[DFT-r2SCAN] V2ZrLi2O5 (P-1, triclinic): max. atomic moment = 1.98 μB, energy of the lowest non-ferromagnetic order relative to the ferromagnetic state = -300.6 meV per magnetic atom
[r²SCAN+U] FeMoO5H (C2/c, monoclinic): max. atomic moment = 4.02 μB, magnetic polarization J = 0.00 T, energy of the lowest non-ferromagnetic order relative to the ferromagnetic state = -96 meV per magnetic atom
[DFT-PBE] UB4 (Pmmm): max. atomic moment = 1.75 μB, magnetic polarization J = 0.00 T, absolute spin polarisation at the Fermi level = 0.0 %, energy of the lowest non-ferromagnetic order relative to the ferromagnetic state = -11 meV per magnetic atom
[DFT-PBE] ZnGd2S4 (Pc, monoclinic): max. atomic moment = 6.88 μB, magnetic polarization J = 0.00 T, energy of the lowest non-ferromagnetic order relative to the ferromagnetic state = -3 meV per magnetic atom